Computed values

rev-vdW-DF2 predicts that CH2C(CH)CH adsorbed on Ru/Si-terminated CsCl-type RuSi(110) (remark: this method missed its lab check) has a formation energy w.r.t. CH4(g) + H2(g) of 5.04 eV.
r²SCAN gives near-interfacial H_i defect in an a-Hf0.5Zr0.5O2/a-SiO2 stack (d = 1.3 Å from interface 1 into a-SiO2, bonding: 1 O (q = +1), 1 Si (q = -1), EF = VBM of a-Hf0.5Zr0.5O2, reference: molecular H2) (remark: one site in one model; the H stays a proton, with its electrons on the stack's own atoms; not checked against measurements) an E_f (q = 0) of 1.91 eV.
HSE06 predicts that the peroxide state of self-trapped holes (charge +2) in amorphous Ga-Zn oxide with cation ratio Ga:Zn = 1:1 (within a few Å of an O site at EV, original Zn–O bond distances 1.89/1.90/1.91 Å, EF = EC, relative to the defect-free film) (remark: a learned potential made the glass; not checked against measurements, and a related check on crystals missed; one site in one model) has an E_f (q = +2) of 4.84 eV.
optB88-vdW//rev-vdW-DF2 gives cyclo[CH(O)CH2CH2CHCHCH2CH2CH] adsorbed on Ir(211) (remark: the same calculation in rev-vdW-DF2 missed its lab check) a formation energy relative to H2O(g), CH4(g) and H2(g) of 5.62 eV.
r²SCAN+rVV10//rev-vdW-DF2 gives BC adsorbed on the Ru (10-15) facet (remark: the same calculation in rev-vdW-DF2 missed its lab check) a formation energy relative to BH3(g), CH4(g) and H2(g) of -0.75 eV.
HISS predicts that a H2_i molecule in a-In-Ga-Zn-O at an In:Ga:Zn atomic ratio of 10:1:1 (mean for sites next to voids, Fermi energy at the conduction band edge, with respect to gaseous H2) (remark: a learned potential made the glass; not checked against measurements) has a ΔEf of undissociated H2 in the 0 charge state of 0.22 eV.
rev-vdW-DF2 predicts that RhH(PF3)3 on Al/Rh-terminated RhAl(110) (remark: this method missed its lab check; some starts fell apart, so it may be short-lived) has a ΔE_form (ref. Rh(s), HF(g), PH3(g), H2(g)) of -8.05 eV.
RPBE//rev-vdW-DF2 gives atomic Rh adsorbed on Rh(111) precovered with 7.9 CO per nm² (supercell area of 1.01 nm²) (remark: the same calculation in rev-vdW-DF2 missed its lab check on clean surfaces) a ΔEf (reference: Rh(s)) of 1.58 eV and an adsorption energy difference from the bare surface (positive if weaker) of 0.22 eV.
RPBE//rev-vdW-DF2 predicts that CoCp(CO) adsorbed on Si-terminated CoSi2(111) (remark: the same calculation in rev-vdW-DF2 missed its lab check) has a ΔE_form (ref. Co(s), CH4(g), H2O(g), H2(g)) of 8.05 eV.
HSE06 gives V_N near the Al2O3/GaN(0001) interface (1.5 Å into the GaN from interface 1, the Ga face, (0001), of GaN against Al2O3, at a site bonded to 4 Ga, Fermi level at the VBM of GaN, against N2 molecules) (remark: one site in one model; not checked against measurements) an E_f (q = 0) of 4.01 eV and an E_f (q = -1) of 6.75 eV.
rev-vdW-DF2 gives Ta(NH2)(HI)I adsorbed on N-terminated ε-TaN(10-11) (remark: this method missed its lab check; some starts fell apart, so it may be short-lived) a ΔE_form (ref. Ta(s), HI(g), NH3(g), H2(g)) of -3.94 eV.
r²SCAN predicts that F_i in a-In-Ga-O (In:Ga = 3:1) (mean over sites, Fermi level at the conduction band minimum, against ½F2) (remark: a learned potential made the glass; not checked against measurements) has an E_f (q = -1) of -2.71 eV.
HSE06 predicts that V_Si near the SiO2/Si(111) interface (0.9 Å into the Si from interface 1, at a site bonded to 1 O + 3 Si, Fermi level at the VBM of Si, against Si) (remark: one site in one model; probably a metastable form; not checked against measurements) has an E_f (q = 0) of 3.40 eV.
r²SCAN predicts that the N2 interstitial in amorphous In-Zn oxide with a cation ratio of In:Zn = 1:1 (at a site beside a void where it rests at charge 0 as an N2 molecule, with N bonded to In at 2.34 Å, and N bonded to In at 2.52 Å, Fermi level at the conduction band minimum, against N2 gas) (remark: a learned potential made the glass; not checked against measurements; without dispersion; one site in one model) has an E_f (q = 0) of 1.49 eV.
DD-PBE0 gives interstitial O in amorphous In-Ga-Zn oxide (In:Ga:Zn = 2:1:1) (at a site where it rests at charge 0 as a peroxide ion, with O bonded to Zn at 2.06 Å, In at 2.18 Å, In at 2.40 Å, and O bonded to In at 2.16 Å, In at 2.19 Å, Zn at 2.28 Å, Fermi level at the conduction band minimum, against ½O2) (remark: a learned potential made the glass; not checked against measurements, and a related check on crystals missed; one site in one model) an E_f (q = 0) of 0.98 eV and an E_f (q = -2) of -1.34 eV.
HSE06 predicts that the N_O defect in a-In-Ga-Zn-O with a cation ratio of In:Ga:Zn = 2:1:3 (O site with d(O–Ga) = 1.78 Å and d(O–Zn) = 1.88, 1.97 Å in the defect-free cell, εF at CBM, μ = ½E(N2) and ½E(O2)) (remark: a learned potential made the glass; not checked against measurements, and a related check on crystals missed; one site in one model) has an E_f (q = +1) of 4.90 eV and an E_f (q = -1) of 4.23 eV.